Calculated properties

Crystal  Case  Theory  Remark  Total electron-impact ionization cross section at 8 eV [Å²]  Total electron-impact ionization cross section at 10 eV [Å²]  Total electron-impact ionization cross section at 12 eV [Å²]  Total electron-impact ionization cross section at 15 eV [Å²]  Total electron-impact ionization cross section at 20 eV [Å²]  Total electron-impact ionization cross section at 30 eV [Å²]
gaseous MoO(acac)  name: (acetylacetonato)oxomolybdenum  binary-encounter-Bethe (BEB) theory on Hartree-Fock orbitals with an ωB97M-V threshold  not checked against measurements; Hartree-Fock's electronic state may differ from DFT's; a ground state's spin is unsure  0.181  0.652  1.38  2.86  6.44  12.3
gaseous V(OMe)4  name: tetramethoxovanadium  binary-encounter-Bethe (BEB) theory on Hartree-Fock orbitals with an ωB97M-V threshold  not checked against measurements; Hartree-Fock's electronic state may differ from DFT's  0.0320  0.369  0.688  2.07  5.61  12.0
gaseous GaEt2  name: diethylgallium  binary-encounter-Bethe (BEB) theory on Hartree-Fock orbitals with an ωB97M-V threshold  not checked against measurements  0.250  0.697  1.29  2.64  5.91  10.5
gaseous RuH(PF3)2  name: hydridobis(trifluorophosphine)ruthenium  binary-encounter-Bethe (BEB) theory on Hartree-Fock orbitals with an ωB97M-V threshold  not checked against measurements; Hartree-Fock's electronic state may differ from DFT's  0.0256  0.212  0.503  1.49  3.47  8.04
gaseous Mn(MeCp)(CO)3  name: tricarbonyl(methylcyclopentadienyl)manganese  binary-encounter-Bethe (BEB) theory on Hartree-Fock orbitals with an ωB97M-V threshold  not checked against measurements; its ionization threshold is unsure; Hartree-Fock's electronic state may differ from DFT's  0.0962  0.833  1.67  3.05  6.86  14.2
gaseous SiH  name: silylidyne radical  binary-encounter-Bethe (BEB) theory on Hartree-Fock orbitals with an ωB97M-V threshold  not checked against measurements  0.0589  0.504  1.23  2.18  3.35  4.58
gaseous GaMe(OH2)  name: aqua(methyl)gallium  binary-encounter-Bethe (BEB) theory on Hartree-Fock orbitals with an ωB97M-V threshold  not checked against measurements  0.237  0.925  1.51  2.50  4.39  6.89
gaseous Ta(O)Me  name: methyloxotantalum  binary-encounter-Bethe (BEB) theory on Hartree-Fock orbitals with an ωB97M-V threshold  not checked against measurements; Hartree-Fock's electronic state may differ from DFT's; spin-contaminated  0.162  0.794  1.35  2.46  4.63  7.32